Simulation summary

An ordered monolayer of the carboxylic acid C3H6O2 (R-COOH → RCOO* + H*, R = ethyl, H* on a surface anion) on uncoated Cu2O(111) substrate was studied in optB88-vdW on rev-vdW-DF2 geometries (remark: not checked against measurements; a non-stoichiometric surface may be more stable; a small difference, which magnifies errors; at one density or more, not every molecule is bonded to the surface; at one density or more, protons moved, so the layer isn't quite the equation's product; at one density or more, includes a rearrangement of the surface), where its ΔE_rxn per additional molecule for a coverage change from 3.23 to 4.84 nm⁻² (exothermic if negative) equals -1.2 eV.
Within scalar-relativistic r²SCAN, a pair of neutral S and Br atoms in vacuum (lowest-energy state found, with respect to the isolated atoms) (remark: not checked against measurements) is found to have a V(r = 1.8 Å) of -1.118 eV and a V(r = 2 Å) of -2.613 eV.
O-site vacancy in an amorphous InGaZnO4 model cooled at 3 K/ps (Fermi energy at EC, chemical potential set by ½O2) was studied in DD-PBE0 (remark: a learned potential made the glass; not checked against measurements), where its site-to-site variation (standard deviation) of ΔHf for the defect with charge +2 equals 0.80 eV.
Within ωB97X-D3(BJ), gaseous Au(CO)⁺ (singlet, cation of: carbonylgold) is found to have a d(Au–C) of 1.971 Å.
adsorbed Al(C2H5)Cl on Al/Co-terminated CoAl(110) was studied in rev-vdW-DF2, where its adsorbate Al–Cl bond length equals 2.29 Å.
The reaction OH(surface) + HCl(g) → Cl(surface) + H2O(g) on hydroxylated monoclinic HfO2 (001) slab, 7.6 bridging OH per nm², 7.6 OH per nm² replaced by Cl (periodic surface cell, 1.05 nm² in area) was studied in r²SCAN+rVV10 (remark: not checked against measurements), where its average ΔE of reaction over the coverage range from zero to the present coverage equals 0.14 eV and its coverage-averaged reaction energy, 5.7 nm⁻² → this coverage equals 0.31 eV.
Within r²SCAN+rVV10//rev-vdW-DF2, the surface dissociation step CH2CH* + * → CH2C* + H* on Co/Si-terminated CoSi(100) (remark: not checked against measurements; the slab's lower magnetic state isn't used) is found to have a ΔE_rxn (species adsorbed separately) of 0.78 eV.
outward migration of hydrogen at Mo(110) (adsorbed hydrogen at 14.3 atoms per nm² (8 per cell), only the most loosely bound atom below the surface, moving from its most favorable site between 2.15 and 4.3 Å deep to the most favorable one at most 2.15 Å deep) was studied in BEEF-vdW on rescaled rev-vdW-DF2 geometries (remark: not checked against measurements), where its overall barrier height excluding zero-point energy equals 0.28 eV.
Within LAK on r²SCAN geometries, an O atom (neighbours Ga at 1.85 Å (which has 4 O), Ga at 1.86 Å (3 O), In at 2.19 Å (5 O); 2.88 Å from the defect) at an O vacancy (charge +1; the missing O was bonded to 3 Ga; nearest metals Ga at 1.8 Å, Ga at 2.0 Å, Ga at 2.5 Å, In at 3.4 Å and Ga at 3.9 Å) in amorphous In-Ga oxide (In:Ga = 1:1) (remark: not checked against measurements; a learned potential made the glass; it may ionize in a larger cell; this form is never the stable one in HSE06) is found to have a ¹⁷O isotropic hyperfine coupling constant of -91.0 MHz, a ¹⁷O hyperfine principal value (smallest in magnitude) of -83.0 MHz, an intermediate-magnitude principal component of the oxygen-17 hyperfine interaction of -83.0 MHz and a principal ¹⁷O hyperfine coupling constant of largest magnitude of -107 MHz.
Within optB88-vdW//rev-vdW-DF2, the reaction Sc(CH3CH(CH2)CH3)Br2* → Sc(CH3C(CH2)CH3)Br2* + H* on Al/Sc-terminated Al3Sc(111) (remark: this method puts whole depositions too far uphill) is found to have a ΔE_rxn (species adsorbed separately) of -0.07 eV.
the gas-phase dissociative ionization e⁻ + HfOF2 → HfF2⁺ + O + 2 e⁻ was studied in B2GP-PLYP-D3(BJ)//ωB97X-D3(BJ) (remark: not checked against measurements), where its thermochemical reaction threshold ΔE(0 K) equals 14.60 eV.
Within r²SCAN+rVV10, Sc-substituted AlN in the layered hexagonal phase, kept flat, with Sc at 16.7% cation-site occupancy (in-plane lattice fixed to that of wurtzite (0001) at +3% biaxial strain, one Al40Sc8N48 special quasirandom structure) is found to have a mean Al charge state from Bader partitioning, positive for electron loss of 2.52 e, a mean Sc charge state from Bader partitioning, positive for electron loss of 1.87 e and a mean N charge state from Bader partitioning, positive for electron loss of -2.41 e.
Within HSE06-D3(BJ)//r²SCAN+rVV10, the reaction O-Mg(C5H5)* + H2O → O-Mg(OH)* + CpH (co-reactant's ligand exchange; following O-H* + MgCp2 → O-Mg(C5H5)* + CpH; the grafted Mg is bonded to one O and one OH of the surface) on α-cristobalite SiO2(101) with 4.9 single silanols per nm² (1.63 nm² cell) (remark: not checked against measurements) is found to have an E_ads before reaction (negative = bound) of -0.96 eV, a reaction energy after desorption of the gaseous product, relative to the separated reactants of -0.03 eV, an E_rxn with the gaseous product still adsorbed, relative to the separated reactants of -0.70 eV and a desorption energy of the gas-phase product of 0.67 eV.
Within harmonic transition-state theory on optB88-vdW//rev-vdW-DF2, the F-transfer step from adsorbed SiF(CH3)3 to the Ru(0001) surface, SiF(CH3)3* → Si(CH3)3* + F* (remark: the same calculation in rev-vdW-DF2 missed its lab check on barriers; a lower path, on which other bonds change too, may exist; only an estimate, as no saddle converged) is found to have a log10 k_fwd (s⁻¹) at 200 °C of -0.7, a log10 k_fwd (s⁻¹) at 300 °C of 1.5, a log10 k_fwd (s⁻¹) at 400 °C of 3.1, a lg(k_rev/s⁻¹) at 300 °C, site-normalised, unit coverages of 6.6 and a log₁₀ of the surface reaction probability per collision from the gas phase at 300 °C of -9.4.
Within transition-state theory on r²SCAN+rVV10, the reaction SiH3* → SiH2* + H* (decomposition of an adsorbed fragment; the group's H moves to a surface Si atom that is three or more bonds from its site, and its Si atom bonds to a surface Si atom that is two bonds from its site) at the two atoms of one dimer (Si-SiH3 and Si-H) on otherwise bare Si(001)-(2×1) strained +1.5% in plane (slab model with a 2.44 nm² lateral cell) (remark: this method missed its lab check on barriers; a bare dimer is flat rather than buckled in some state; a lower path may exist; a spin crossing wasn't calculated; on this stretched face a flat dimer may be lower) is found to have a log10 of the rate constant in s⁻¹ at 400 °C of 6.5, a log10 of the rate constant in s⁻¹ at 600 °C of 7.9, a log10 of the rate constant in s⁻¹ at 800 °C of 8.8 and a log10 of the rate constant in s⁻¹ at 1000 °C of 9.4.
Ga-N bond breaking by acid hydrolysis (H3O⁺, aqueous) in the Ga(OH)2(H2O)-NH2 cluster model of GaN (3 extra explicit H2O, [etchant] = 1 M, hydrolysis pathway) was studied in LC-ωPBE-D3(BJ)/SMD//B3LYP-D4 (remark: this method missed its lab check; the change with temperature is unreliable; the metal has fewer neighbors than in many solids, so may react far more easily than its film; the metal may hold too few waters; ωB97M-V's barriers on metals are below measured ones), where its log10 of the per-bond transition state theory rate in s⁻¹ at 80 °C in 1 M etchant equals 4.1 and its log10 of the per-bond transition state theory rate in s⁻¹ at 160 °C in 1 M etchant equals 3.8.
the transition state for H diffusion into Al/Ni-terminated NiAl(110) (H coverage 1.4 atoms/nm², between the most stable subsurface sites at depths of up to 2.15 Å and 2.15–4.3 Å) was studied in rev-vdW-DF2, where its H vibrational frequency (lower of two transverse modes, frozen lattice) equals 1460 cm^-1 and its higher frequency of the two H modes orthogonal to the reaction coordinate in a rigid host equals 1529 cm^-1.
substitutional P on the Ta site in amorphous Ta2N (averaged over the different sites) was studied in RPBE on r²SCAN geometries (remark: not checked against measurements; a learned potential made the glass), where its substitution energy with bulk P and bulk Ta as reference states equals 0.97 eV.
A neutral Zn atom on Ga's site in H/GaN(0001) (3/4 ML H, 1.05 nm² supercell) was studied in HSE06-D3(BJ)//r²SCAN+rVV10 (remark: r2SCAN+rVV10 missed its lab check; the polar slab has an unscreened field), where its segregation energy from the fifth atomic layer to the top atomic layer (a covered site) (negative if favourable) equals -0.43 eV and its segregation energy from the fifth atomic layer to the top atomic layer (a threefold site) (negative if favourable) equals -0.59 eV.
Within PBEsol on HSE06 geometries, N at the O position (N_O) in θ-Al2O3 (charge +2, spin 1/2, on the O site with 3 Al at a mean 1.83 Å, about C1 symmetry, nucleus: N with 1 O at 1.38 Å and 2 Al at 1.91 to 2.08 Å, part of the defect and with the most spin) is found to have a ¹⁴N isotropic hyperfine coupling constant of 18.6 MHz, a ¹⁴N anisotropic hyperfine constant b (A∥ = a + 2b) of 33.3 MHz, a ¹⁴N quadrupole coupling constant e²qQ/h of -6.43 MHz and a net unpaired spin inside the atomic Voronoi polyhedron of 0.641 electrons.
P at the Si position (P_Si) in beta-Si3N4 (No. 176) (charge -2, spin 1/2, about C1 symmetry, nucleus: Si with 4 N at 1.73 to 1.74 Å, 5.55 Å from the atom with the most spin) was studied in DD-PBE0 on HSE06 geometries (remark: this charge is never the stable one; the isotropic part lacks core polarization), where its isotropic ²⁹Si hyperfine parameter A_iso equals -5.46 MHz and its ²⁹Si dipolar hyperfine coupling T (A∥ = a_iso + 2T) equals -0.20 MHz.
Within LAK on r²SCAN geometries, germanium (space group Fd-3m) substitutionally doped with bismuth to 6.8×10²⁰ atoms/cm³ (1.56 atomic percent) (regularly spaced neutral dopants, constrained to the pristine r2SCAN cell, no SO coupling, CBM assigned to the L point) (remark: not checked against measurements) is found to have a M_rms·V_cell for dopant scattering of electrons (q = 0.96 Å⁻¹, states 0.02 eV from Ec) of 36 eV Å³.
2-atom W cluster on the Ag(111) surface (lowest-energy structure found, unreacted with the surface) was studied in DFT (PBEsol) (remark: the same calculation in r2SCAN+rVV10 missed its lab check), where its island binding energy per atom with respect to well-separated adatoms (> 0 if bound) equals 2.12 eV, its energy required to detach a single atom from the cluster onto the bare surface as an isolated adatom equals 4.25 eV, its energy per atom relative to the bulk metal equals 4.27 eV and its Eb = (E_slab + n E_atom − E_cluster/slab)/n equals 4.87 eV.
Within PBEsol on r²SCAN geometries, slip by 1/2[1-10] on (110) in AlN (No. 216) (remark: not checked against measurements) is found to have an unstable stacking fault energy γ_usf with relaxation only normal to the slip plane of 3142 mJ/m².
LiNi2Si (No. 225) was studied in LAK (remark: not checked against measurements), where its ρ₀λ figure of merit in the constant-mean-free-path approximation equals 6.37 ×10⁻¹⁶ Ω m².
the reaction SiH2F2* → SiH2F* + F* on Si-terminated NiSi2(111) was studied in harmonic transition-state theory on optB88-vdW//rev-vdW-DF2 (remark: the same calculation in rev-vdW-DF2 missed its lab check on barriers), where its log10 k_fwd (s⁻¹) at 200 °C equals 1.6, its log10 k_fwd (s⁻¹) at 300 °C equals 3.3, its log10 k_fwd (s⁻¹) at 400 °C equals 4.6, its lg(k_rev/s⁻¹) at 300 °C, site-normalised, unit coverages equals -1.0 and its log₁₀ of the surface reaction probability per collision from the gas phase at 300 °C equals -9.6.
Within harmonic transition-state theory on rev-vdW-DF2, the dissociation of Mo((CH3)3CN)(NH)* into Mo(NH)* and (CH3)3CN* on Mo/N-terminated β-Mo2N(001) (remark: this method missed its lab check on barriers; the program warned about an electronic state; only an estimate, as no saddle converged) is found to have a log10 k_fwd (s⁻¹) at 200 °C of -1.8, a log10 k_fwd (s⁻¹) at 300 °C of 0.8, a log10 k_fwd (s⁻¹) at 400 °C of 2.6 and a lg(k_rev/s⁻¹) at 300 °C, site-normalised, unit coverages of 10.1.
the gas-phase dissociation BO2 → BO + O was studied in ωB97M-V//ωB97X-D3(BJ) (remark: not checked against measurements), where its bond dissociation energy at 0 K equals 5.67 eV.
Within r²SCAN with semicore states, an O atom (bonded to 1 In and 3 Zn at 1.96 to 2.23 Å) (the higher in coupling of 2 such) in amorphous In-Zn mixed oxide with a molar In-to-Zn ratio of 1:5 (undefected host, quenched structure no. 2) (remark: such values missed their lab check; a learned potential made the glass) is found to have a ¹⁷O quadrupole coupling constant (C_Q) of -2.94 MHz.
Hf0.5Zr0.5O2 (polar orthorhombic Pca2₁) doped with Y on 6.25% of the cation sublattice and charge-balanced by vacancies on 1.56% of O sites (in-plane lattice fixed to the polar phase's (111) plane at +1% biaxial strain, most stable orientation of this phase, one Hf15Zr15Y2O63 special quasirandom structure) was studied in HSE06 on r²SCAN+rVV10 geometries (remark: not checked against measurements), where its E_HOMO − E_HOMO(polar Pca2_1 film), anion-aligned equals 0.00 eV and its CBM relative to the polar Pca21 film's CBM, anion-aligned equals 0.00 eV.
Se-doped InAs (F-43m, 5.6×10²⁰ cm⁻³, 3.12% of As sites substituted) (periodic dopant array, charge state q = 0, cell fixed to the undoped r2SCAN+rVV10 lattice, no SOC) was studied in LAK on r²SCAN geometries (remark: the same calculation in HSE06 missed its lab check; the sampled k-points may miss some valleys), where its height of the Fermi level above the valence band top equals 1.762 eV, its doping-induced increase in optical bandgap equals 1.281 eV, its electron conductivity effective mass equals 0.255 mₑ and its plasma energy Ep without background dielectric screening equals 1.73 eV.
Within hybrid DFT (HSE06), O on As's site in zinc-blende AlAs (F-43m) (in its lowest form at each charge) (remark: a charge isn't stable at this strain; not checked against measurements) is found to have a change in defect formation energy at -1.5% volumetric strain under hydrostatic deformation, charge state 0 of -163 meV, a ΔEf at -2% biaxial strain in the (001) plane, lowest-energy defect orientation, q = 0 of -281 meV, a ΔEf at +2% biaxial strain in the (001) plane, lowest-energy defect orientation, q = 0 of 189 meV, a strain-induced shift in formation energy for the lowest-energy defect orientation, uniaxial stress along [110], -1% strain, q = 0 of -101 meV and a strain-induced shift in formation energy for the lowest-energy defect orientation, uniaxial stress along [110], +1% strain, q = 0 of 3 meV.